pristine cobalt (0001) substrate, surface Co atom (bonded to 9 Co, and to P of the adsorbate; level with the adsorbate-free surface's top heavy atom; one of 3 alike) beside reacted PCl3 (split into P (on Co) and 3 × Cl (on Co)), surface coverage 1.19 nm⁻² | r2SCAN ΔSCF on r2SCAN+rVV10 geometries (remark: its lab check passed, but had no case like this; its calibration, in a metal, may not carry over; other products may be lower; about the mean of a spin-split line) | Co 2p3/2 binding energy (referenced to the Fermi level, calibrated to one measured line): 778.34 eV